Calculated properties

| formula | symmetry | system | method | result |
|---|---|---|---|---|
| KNaNiF4 | I4mm, #107 | -1% [110] uniaxial strain | PET-OMat-S+D3(BJ) (machine-learned potential) | volume 14 Å³/atom |
| MoRu | P-6m2, #187 | biaxially strained by -1.2% in the (0001) plane | DFT (PBEsol) | lowest optical phonon at the zone centre (negative if imaginary) 142.7 cm⁻¹ |
| Zr3Si3N8 | P-6 | on the lattice of Ge3Si3N8 | DFT (PBEsol) | electron effective mass 0.46 m_e |
| Ba2S3 | I41md, #109 | +3% [001] uniaxial strain | vdW-DF-cx | volume 28 Å³/atom |